Calculated properties

At the r2SCAN level, Eu1 O3 Se1 (R3c) shows a total magnetic moment per atom of 1.40 μB per atom.

According to r2SCAN+U, Cs3NiGeO5 (Cc) has a total magnetic moment per atom of 0.00 μB per atom.

According to r2SCAN, Fe3 Ga3 S12 Sc2 (P6_3) (remark: the magnetic order is undecided) has a total magnetic moment per atom of 0.25 μB per atom.

At the r2SCAN level, LuPd2Sn (Fm-3m) shows a total magnetic moment per atom of 0.00 μB per atom.

At the r2SCAN level, Sb7 Sm2 Zn6 (R-3m) (remark: 4f moments left out) shows a total magnetic moment per atom of 0.00 μB per atom.

According to r2SCAN, Br6 Te1 Zr2 (C2/m) has a total magnetic moment per atom of 0.00 μB per atom.

According to r2SCAN, Pt1 Ru1 Sb2 Zr2 (Pmc2_1) has a total magnetic moment per atom of 0.00 μB per atom.

At the r2SCAN+rVV10 level, La2Os2I (P-3m1) shows a total magnetic moment per atom of 0.00 μB per atom.